compound, symmetry, case, functional, remark, result
SnSiO4, I41md, -, PBEsol, -, atomic volume 10.0 Å³/atom
B1 lead(II) telluride, -, "(110)-oriented surface, 13.6 Å film", PBEsol, -, surface energy γ 0.35 J/m²
MoNbTiSi₆, No. 3, "neutral Mo vacancy, 36-atom cell", PBEsol, -, mean density of states in a window of roughly ±0.4 eV centred on EF 0.327 states/eV per atom
AlSc2N3, I4/mmm, "(001) surface, 6.5 Å film", PBEsol, -, ionization potential (IP) 2.80 eV
Sn3S2Se4, Cm, "sheet, 2 layers", PBEsol, doubtful, me* 0.32 m₀
NdGaO3, R-3c, -, PBEsol, -, magnetic moment 0.60 μB per atom
beta-indium monoselenide, -, "two-dimensional structure, 3 layers", PBE+D3(BJ), -, cleavage energy 0.30 J/m²
La2Pd2Pt2Ga3Al3, P-3m1, -, PBEsol, -, formation energy -0.88 eV atom⁻¹
LiB₂C₄, No. 38, "neutral C vacancy (site 1 of 3), 28-atom cell, from the pure elements", PBEsol, -, formation energy E_f 2.17 eV
MnRbTe₂, No. 119, "(100)-oriented surface, 6.5 Å film", AM05, doubtful: it includes the strain energy of another functional's geometry, surface energy γ 0.40 J/m²
Sn₂SbBr, No. 187, "(112̄0)-oriented surface, 8.5 Å film", PBEsol, -, calculated Eg 0.00 eV
L10 PtNi, P4/mmm, "(110) surface, 7.6 Å film", PBE, -, work function 5.02 eV
ordered Mg₀.₅Hg₀.₅Te, No. 160, "(112̄0)-oriented surface, 9.2 Å film", LDA, -, ionization potential (IP) 5.56 eV
NbTiO₄, No. 65, "(100)-oriented surface, 13.2 Å film", r2SCAN, -, work function 4.76 eV
FeTeS, No. 31, -, PBE, without LO-TO splitting, highest-frequency Γ mode without LO–TO splitting 333 1/cm
ordered Nb₀.₂₅Ta₀.₇₅Se₂, No. 12, -, PET-OMat-S (machine-learned potential), -, elastic-constant Debye temperature TD 303.1 K